crystal & symmetry & system & functional & remark & result \\
\hline
ordered ZrSnS$_{3.5}$Se$_{0.5}$ & Pm, monoclinic & neutral sulfur vacancy defect (site 5 of 5), 24 atoms per supercell & r2SCAN+D3(BJ) & - & avg. 1NN radial relaxation around the defect (+ outward, − inward) 0.145 Å; maximum displacement of a host atom from its unrelaxed position 0.447 Å \\
Ti2VO5 & C2/c & neutral O vacancy (next to 2 Ti and 1 V), 32-atom cell & PBEsol & doubtful: it relaxed to a cell whose proportions differ from the given one's by over 8% & net spin magnetic moment per cell 9.735 μ_B; maximum site-projected spin moment 1.629 μ_B \\
TaMoO$_4$ (tantalum molybdenum oxide) & Cmmm, orthorhombic & (100) facet, film thickness 10.4 Å & PBEsol & - & WF 4.2 eV \\
HfZr$_2$S$_6$ (hafnium zirconium sulfide) & P$\bar{3}$1m, trigonal & - & r2SCAN+D3(BJ) & - & harmonic average of the effective mass of holes over crystal directions 0.793 m0 \\
Cr-Ir compound CrIr$_3$ & Pm$\bar{3}$m, cubic & indium incorporated on the chromium sublattice, on 1 of 8 sublattice sites & PBEsol & - & substitution energy 1.1 eV \\
Au3Ag7In2 & P3m1 & neutral In vacancy (next to 3 Ag, 3 Au and 6 In), 48-atom cell & SG4 & - & density of states within about 0.4 eV of the Fermi energy 0.301 states/eV per atom \\
Mg$_3$Y$_3$CuSi$_2$ (magnesium yttrium copper silicide) & P$\bar{6}$2m, hexagonal & - & r²SCAN & - & unit-cell parameter a 7.190 Å; c-axis lattice parameter 4.265 Å; calculated density 3.994 g/cm³; average nearest-neighbor distance ⟨d$_{NN}$⟩ 2.837 Å; shortest interatomic distance 2.754 Å \\
YCuSi (yttrium copper silicide) & P6$_3$/mmc, hexagonal & lanthanum incorporated on the yttrium sublattice, on 1 of 8 sublattice sites & r2SCAN+SOC & - & density of states within about 0.4 eV of the Fermi energy 0.428 states/eV per atom \\
Fe$_5$Si (iron silicide) & P2/m, monoclinic & - & v2-sregTM & - & net magnetization 1.4 μB per atom \\
Fe3B & Pnma & (010) surface, 9.8 Å film & PBEsol & - & density of states within about 0.2 eV of the Fermi energy 0.869 states/eV per atom; spin polarization near the Fermi level -14.53 %; maximum site-projected spin moment 2.476 μ_B \\
HfTaC$_2$ (hafnium tantalum carbide) & P4/nmm, tetragonal & (100) facet, film thickness 6.4 Å & PBEsol & - & average nearest-neighbor distance ⟨d$_{NN}$⟩ 2.135 Å; distance between the top and bottom atomic planes of the slab 4.739 Å; shortest interatomic distance 2.087 Å \\
Zr-Rh-Co-Ga compound Zr$_3$RhCo$_2$Ga$_3$ & - & (10$\bar{1}$0) surface slab, with a thickness of about 12 Å, orientation given in the ordered crystal's own axes & PBEsol & - & density of states within about 0.2 eV of the Fermi energy 0.724 states/eV per atom \\
Rh-Cu compound Rh$_2$Cu$_5$ & C2/c, monoclinic & - & PET-OMat-S (machine-learned potential) & - & atomic volume 13 Å3/atom \\
Ta-Rh compound TaRh$_7$ & Fm$\bar{3}$m, cubic & neutral oxygen interstitial defect, 32 atoms per supercell & r²SCAN & - & maximum displacement of a host atom from its unrelaxed position 0.273 Å \\
Pd$_6$Sb$_2$P & P31m, trigonal & neutral palladium vacancy defect (12-fold site), 27 atoms per supercell & r²SCAN & - & avg. 1NN radial relaxation around the defect (+ outward, − inward) -0.049 Å; maximum displacement of a host atom from its unrelaxed position 0.199 Å \\
MgCoO3 & R-3 & (0001) surface, 9.0 Å film & r²SCAN & - & WF 7.3 eV \\